GGA-PBEsol run on Si15Cl (No. 8), middle impurity pair finished: shortest Cl···Cl pair distance d_min = 3.153 Å
r²SCAN+D3(BJ) run on Pd3Pt3S11Cl (No. 1), far configuration finished: shortest Cl···Cl pair distance d_min = 5.802 Å
r²SCAN+D3(BJ) run on Bi3Sb9Se10Cl2Te6 (P1), middle pair finished: shortest Cl···Cl pair distance d_min = 4.057 Å
r²SCAN run on Pd8Te7Cl (P-3m1), far pair finished: shortest Cl···Cl pair distance d_min = 6.070 Å
GGA-PBEsol run on Ti6O11Cl (Cm), close pair finished: shortest Cl···Cl pair distance d_min = 2.970 Å
r²SCAN run on Sn2Hg2Ag4S5ClSe2 (No. 1), middle impurity pair finished: shortest Cl···Cl pair distance d_min = 4.956 Å